Computed values

formula	space group	case	expt.	functional	remark	result
In₄Se₅S₃	Cm	Cm order with 40% unlike pairs	-	r2SCAN meta-GGA	-	calculated E_g^dir 0.620 eV
Ca2Ta2O7	Fd-3m	-	-	HSE06 hybrid DFT	-	calculated E_g^dir 3.768 eV; harmonic average of the effective mass of holes over crystal directions 1.657 m_e
K₄CuAgSbBi	Cm	+1% uniaxial strain along [001]	-	EV93	-	calculated E_g^dir 1.471 eV
PbGe₃SSe₃	Cm	-0.75% uniaxial strain along [010]	-	HSE06 hybrid DFT	-	calculated E_g^dir 0.867 eV; energy difference ΔE with respect to the unstrained lattice 0.259 meV per atom; uniaxial stress (tension positive) -0.429 GPa
ScNaTe₂	P6₃/mmc	-	-	RS-DDH	-	calculated E_g^dir 1.889 eV
X2-Sc₂SiO₅	-	-	-	GW (G0W0 from r²SCAN)	-	calculated E_g^dir 7.226 eV
Bi₆S₂Te₇	C2/m	-4.5% biaxial strain in the (100) plane	-	SCAN+rVV10	-	calculated E_g^dir 0.618 eV
Ca₂K₃F₇	I4/mmm	-	-	HSE06 hybrid DFT	-	calculated E_g^dir 8.132 eV; median of the optical transition energies 17.61 eV
Pb₄S₂SeTe	R3m	-	-	r²SCAN50	-	calculated E_g^dir 2.654 eV
W₂S₂SeTe	P3m1	-	-	PBE0@PBE	-	calculated E_g^dir 2.541 eV
ZrPbO₃	Amm2	+0.75% uniaxial strain along [001]	-	HSE06 hybrid DFT	-	calculated E_g^dir 4.027 eV; harmonic average of the effective mass of holes over crystal directions 0.572 m_e; energy difference ΔE with respect to the unstrained lattice 0.363 meV per atom; uniaxial stress (tension positive) 1.053 GPa
C₁₀H₇N₃	P1̄	+2.4% biaxial strain in the (010) plane, other dimensions held	-	rVV10	doubtful: the cell isn't fully relaxed	calculated E_g^dir 2.143 eV
Ta₂SrO₆	P3̄1m	-	Ta2SrO6 (orthorhombic, Pnma): band gap 4.4 eV	r²SCANh	-	calculated E_g^dir 5.830 eV
In₃NaP₂Te₂	P4̄m2	on the lattice of AgIn3P2Te2	-	HSE06 hybrid DFT	-	calculated E_g^dir 1.678 eV
NaCs₂SbO₄	I4̄	at 2 GPa	-	LAK	-	calculated E_g^dir 3.659 eV
stibnite (Sb₂S₃)	-	-0.75% uniaxial strain along [001]	unstrained Sb2S3 (Pnma): smallest direct gap 1.72 eV (single crystal, optical absorption)	sX-LDA	-	calculated E_g^dir 1.592 eV
VRbP₂O₈	C2/m	-	-	r²SCAN0	-	calculated E_g^dir 3.314 eV
C₁₀H₄N₂S₂	P1̄	at 4 GPa	-	r²SCAN+D3(BJ)	-	calculated E_g^dir 1.939 eV
C8H8N2O2	C2/c	at 4.5 GPa	-	GW (G0W0 from PBE)	-	calculated E_g^dir 3.889 eV
Nb₂TaBa₄LiO₁₂	I4/mmm	-	-	MS1	-	calculated E_g^dir 3.120 eV
Pt₄SnS₇Se₃	P3m1	-	-	r²SCAN+D3(BJ)	doubtful: the gap is so narrow that the bands may be crossed or inverted	calculated E_g^dir 1.002 eV
ZrBi₂Au₂O₄Se₂	I4/mmm	-	-	LDA+U	-	calculated E_g^dir 0.573 eV
BaLi₂SiO₄	I4̄2m	+1% biaxial strain in the (100) plane	-	B3PW91	-	calculated E_g^dir 6.745 eV; median of the optical transition energies 12.98 eV
C₂₈H₁₆N₂	C2/c	at 4.5 GPa	-	HSE06+D3(BJ)	doubtful: the cell isn't fully relaxed	calculated E_g^dir 2.068 eV
Zn₇S₅SeTe	R3m	-	-	HSE06 hybrid DFT	-	calculated E_g^dir 1.210 eV
InNa₃Cl₆	R3	at 2 GPa	-	r²SCAN+SOC	-	calculated E_g^dir 4.486 eV
SrAg2GeS2Se2	P1	-3% biaxial strain in the (010) plane, other dimensions held	-	B3LYP	-	calculated E_g^dir 1.490 eV
CsBrF₆	R3̄m	+3% uniaxial strain along [0001]	-	HSE06 hybrid DFT	-	calculated E_g^dir 5.301 eV; energy difference ΔE with respect to the unstrained lattice 0.299 meV per atom; uniaxial stress (tension positive) 0.309 GPa
ZnCdGeSe₄	I4̄	-4.5% biaxial strain in the (001) plane	-	DFT-LDA	-	calculated E_g^dir 0.736 eV
Si₂H₇NS	Cc	+0.75% biaxial strain in the (001) plane	-	optB86b-vdW	-	calculated E_g^dir 2.996 eV
PF₃	Ama2	-1.5% biaxial strain in the (100) plane	-	LC-ωPBE	-	calculated E_g^dir 13.39 eV
BaSrO4	C2/m	-	-	GW (G0W0 from HSE06)	-	calculated E_g^dir 6.130 eV; median of the optical transition energies 13.44 eV